Computed values

hexagonal La2O3 [P-3m1, #164], lanthanum-site aluminum neighboring a hydrogen interstitial (Al_La–H_i), charge 0, spin 1/2, about C1 symmetry, nucleus: La with 7 O at 2.41 to 2.99 Å, 3.8 Å from the atom with the most spin
functional: PBEsol on HSE06 geometries
remark: this charge is never the stable one; the cell is far too small for this state; the isotropic part lacks core polarization
¹³⁹La isotropic hyperfine coupling constant: 34.0 MHz
anisotropic ¹³⁹La hyperfine coupling constant b (A∥ = a + 2b): 9.79 MHz